Computed values

We ran rev-vdW-DF2//r²SCAN+rVV10 on a neutral Y atom on Ga's site in H-precovered GaN(000-1) (θ_H = 0.75 ML, cell area 1.05 nm²) (remark: r2SCAN+rVV10 missed its lab check) and found that its E(layer 2) − E(layer 6) is -0.21 eV.